Calculated properties

* amorphous HfO2 with 6.7×10¹⁴ OH/cm², tricarbonyl(trimethylenemethane)ruthenium adsorbed on a full inhibitor layer of butylphosphonic acid (bound by BuPO3H2 + OH* → PC4H10O3* + H2O; 3.3 per nm²), less one molecule per cell,, 1.19 nm² cell, gas at 10 Pa: transition-state theory on ωB97M-V//r2SCAN+rVV10 (remark: not checked against measurements; one patch of a glass that a learned potential made; with estimated vibrations) log10 of the equilibrium fractional coverage by the intact molecule, ignoring reactions (250 °C) -6.0
* bare Ru(0001) surface, tetrakis(tert-butoxo)hafnium adsorbed on a full inhibitor layer of aniline (bound by aniline → C6H6N* + ½ H2; 1.9 per nm²), 1.57 nm² cell, gas at 10 Pa: transition-state theory on optB88-vdW//r2SCAN+rVV10 (remark: not checked against measurements; with estimated vibrations) log10 of the equilibrium fractional coverage by the intact molecule, ignoring reactions (250 °C) -3.3
* amorphous Si3N4 with 4.3 NH2 and 4.3 NH per nm², HfCl4 adsorbed on a full inhibitor layer of pivalic acid (bound by tBuCOOH + NH2* → C5H9O2* + NH3; 3.4 per nm²), 1.16 nm² cell, gas at 10 Pa: transition-state theory on r2SCAN+rVV10 (remark: not checked against measurements; one patch of a glass that a learned potential made; the slab has a lower form; with estimated vibrations) log10 of the equilibrium fractional coverage by the intact molecule, ignoring reactions (250 °C) -9.8
* amorphous Al2O3 with 7.2 OH per nm², Mo(CO)6 adsorbed on a full inhibitor layer of butylamine (bound by BuNH2 + OH* → C4H10N* + H2O; 3.6 per nm²), less one molecule per cell,, 1.11 nm² cell, gas at 10 Pa: transition-state theory on HSE06-D3(BJ)//r2SCAN+rVV10 (remark: not checked against measurements; one patch of a glass that a learned potential made; the slab has a lower form; with estimated vibrations) log10 of the equilibrium fractional coverage by the intact molecule, ignoring reactions (250 °C) -6.6
* Mo(110), with half a layer of O in threefold hollows (2×1), aniline adsorbed, 1.12 nm² cell, gas at 10 Pa: transition-state theory on r2SCAN+rVV10 (remark: not checked against measurements) log10 of the equilibrium fractional coverage by the intact molecule, ignoring reactions (250 °C) -1.5
* amorphous SiO2 with 4.1 OH per nm², tricarbonyl(trimethylenemethane)ruthenium adsorbed on a full inhibitor layer of acetic acid (bound by AcOH + OH* → C2H3O2* + H2O; 3.4 per nm²), less one molecule per cell,, 1.45 nm² cell, gas at 10 Pa: transition-state theory on ωB97M-V//r2SCAN+rVV10 (remark: not checked against measurements; one patch of a glass that a learned potential made; the slab has a lower form; with estimated vibrations) log10 of the equilibrium fractional coverage by the intact molecule, ignoring reactions (250 °C) -7.8
* clean C54-TiSi2(001), MoCl5 adsorbed on a full inhibitor layer of trimethoxy(propyl)silane (bound by Si(nPr)(OMe)3 → SiC5H13O2* + CH3O*; 1.3 per nm²), 1.57 nm² cell, gas at 10 Pa: transition-state theory on r2SCAN+rVV10 (remark: not checked against measurements; the inhibitors move aside, over an unknown barrier; the slab has a lower form; with estimated vibrations) log10 of the equilibrium fractional coverage by the intact molecule, ignoring reactions (400 °C) 0.0
* amorphous TiO2 with 4.1×10¹⁴ OH/cm², tetrakis(dimethylamido)hafnium adsorbed on a full inhibitor layer of butanethiol (bound by BuSH + OH* → C4H9S* + H2O; 2.7 per nm²), 1.46 nm² cell, gas at 10 Pa: transition-state theory on r2SCAN+rVV10 (remark: not checked against measurements; one patch of a glass that a learned potential made; with estimated vibrations) log10 of the equilibrium fractional coverage by the intact molecule, ignoring reactions (250 °C) -1.2
* bare Pt(111) surface, bis(tert-butylimido)bis(dimethylamido)molybdenum adsorbed, 1.07 nm² cell, gas at 10 Pa: transition-state theory on optB88-vdW//r2SCAN+rVV10 (remark: not checked against measurements; its electronic state is in doubt) log10 of the equilibrium fractional coverage by the intact molecule, ignoring reactions (250 °C) 0.0
* bare W(110) surface, MoCl5 adsorbed on a full inhibitor layer of hexanethiol (bound by HexSH → C6H13S* + ½ H2; 6.1 per nm²), 1.48 nm² cell, gas at 10 Pa: transition-state theory on optB88-vdW//r2SCAN+rVV10 (remark: not checked against measurements; each molecule is taken to wait as the bound ion; the adsorbed precursor is ionized, so this holds only at about one per cell; with estimated vibrations) log10 of the equilibrium fractional coverage by the intact molecule, ignoring reactions (400 °C) -4.3
* TiN(111) covered by a complete O layer continuing the N sublattice, with H on one third of the O atoms, tetrakis(dimethylamido)hafnium adsorbed on a full inhibitor layer of trimethoxy(propyl)silane (bound by Si(nPr)(OMe)3 + H* → SiC5H13O2* + CH4O; 1.8 per nm²), less one molecule per cell,, 1.62 nm² cell, gas at 10 Pa: transition-state theory on rev-vdW-DF2//r2SCAN+rVV10 (remark: not checked against measurements; with estimated vibrations) log10 of the equilibrium fractional coverage by the intact molecule, ignoring reactions (250 °C) -7.4
* p(2×2) asymmetric-dimer structure of clean Si0.5Ge0.5(100), BCl3 adsorbed, 1.22 nm² cell, gas at 10 Pa: transition-state theory on rev-vdW-DF2//r2SCAN+rVV10 (remark: not checked against measurements; one random arrangement of the alloy) log10 of the equilibrium fractional coverage by the intact molecule, ignoring reactions (250 °C) -8.4